Simulation summary

crystal & symmetry & system & theory & remark & ¹³⁹La Fermi contact hyperfine coupling [MHz] & anisotropic ¹³⁹La hyperfine coupling constant b (A∥ = a + 2b) [MHz] \\
\hline
hexagonal La2O3 & P-3m1 & N on O's site next to a vacancy of La, charge -3, spin 1/2, on the O site with 6 La at a mean 2.73 Å, about C1 symmetry, nucleus: La with 6 O at 2.28 to 2.84 Å and 1 N at 2.73 Å, 2.73 Å from the atom with the most spin, mean of 2 alike & HSE06 & the isotropic part lacks core polarization & -15.7 & 3.08 \\